Calculated properties

compound  space group  system  method  remark  result
Cu$_6$InO$_8$Cl  Fm-3m  neutral boron in an interstitial position (B$_{i}$), 32-atom cell  PBEsol+DMFT  -  largest persistent d-electron local moment in the paramagnet 0.853 μB; largest instantaneous d-shell moment m$_{inst}$ 0.945 μB
Li2MgMnF6  R3  Cd substituting for Li (site 1 of 2), 1 in 8  PBEsol+DMFT  -  largest persistent d-electron local moment in the paramagnet 4.920 μB; largest instantaneous d-shell moment m$_{inst}$ 4.928 μB
TiIrCoSi (110) surface  F-43m  6.3 Å film  PBEsol+DMFT  not the ground state  largest persistent d-electron local moment in the paramagnet 0.438 μB; largest instantaneous d-shell moment m$_{inst}$ 1.562 μB; effective mass enhancement 1.446
Pd$_4$Ni$_2$Pt$_3$  Fmm2  -  PBEsol+DMFT  -  largest persistent d-electron local moment in the paramagnet 0.537 μB; largest instantaneous d-shell moment m$_{inst}$ 1.063 μB; effective mass enhancement 1.554